DFT results

At the r2SCAN meta-GGA level, Fe3Zn5 (space group Cmmm) shows a calculated band gap of 0.0 eV.
According to HSE06 hybrid DFT, cubic Li2AgSb (space group F-43m) has a calculated band gap of 0.8 eV.
According to r2SCAN meta-GGA, tetragonal Mn15Co4Ga (space group P4/mmm) has a calculated band gap of 0.0 eV.
At the HSE06 hybrid DFT level, orthorhombic Ba4Y2Fe2O11 (space group Pmc21) shows a calculated band gap of 2.2 eV.
At the r2SCAN+U level, Ca2YMn3O9 (space group Pnma) shows a calculated band gap of 0.0 eV.
At the HSE06 hybrid DFT level, Gd3YO6 (space group Ia-3) shows a calculated band gap of 5.3 eV.
According to HSE06 hybrid DFT, rhombohedral Te4O9 (space group R-3) has a calculated band gap of 3.6 eV.
According to HSE06 hybrid DFT, monoclinic RbBS3 (space group P21/c) has a calculated band gap of 3.5 eV.
At the HSE06 hybrid DFT level, wurtz-stannite Cu2MnSiSe4 shows a calculated band gap of 2.1 eV.
According to r2SCAN+U, triclinic Na2Ni3O5 (space group P-1) has a calculated band gap of 0.7 eV.
At the HSE06 hybrid DFT level, trigonal MgZn4Te5 (space group P3m1) shows a calculated band gap of 2.3 eV.
According to HSE06 hybrid DFT, Mg2Cr3TiS8 (space group R-3m) has a calculated band gap of 1.6 eV.
According to HSE06 hybrid DFT, CaZn2O3 (space group Imm2) has a calculated band gap of 3.3 eV.
At the HSE06 hybrid DFT level, monoclinic Ga2Si2O7 (space group C2/m) shows a calculated band gap of 5.7 eV.
According to HSE06 hybrid DFT, trigonal BaBe2(PO4)2 (space group P-3m1) has a calculated band gap of 6.8 eV.
At the HSE06 hybrid DFT level, tetragonal Ag2BeSnTe4 (space group I-42m) shows a calculated band gap of 0.3 eV.
At the HSE06 hybrid DFT level, CuFe2GaTe4 (space group I-42m) shows a calculated band gap of 1.7 eV.
At the HSE06 hybrid DFT level, CuB4O7 (space group Cmcm) shows a calculated band gap of 4.3 eV.
At the r2SCAN meta-GGA level, monoclinic Y4Co4Ga (space group C2/m) shows a calculated band gap of 0.0 eV.
At the r2SCAN meta-GGA level, CsCl-type CaHg shows a calculated band gap of 0.0 eV. As measured, CaHg (Pm-3m) has a band gap of 0 eV (B2 (CsCl type), a metal, no gap).
At the HSE06 hybrid DFT level, trigonal CoAs2O6 (space group P-31m) shows a calculated band gap of 4.3 eV.
According to HSE06 hybrid DFT, rhombohedral Cs2NaAl3F12 (space group R-3m) has a calculated band gap of 9.4 eV.
At the HSE06 hybrid DFT level, rock-salt SnTe (space group Fm-3m) shows a calculated band gap of 0.2 eV. When it is measured, the band gap is 0.18 eV (NaCl type, at L).
According to HSE06 hybrid DFT, tetragonal yttrium oxytelluride (space group I4/mmm) has a calculated band gap of 1.7 eV.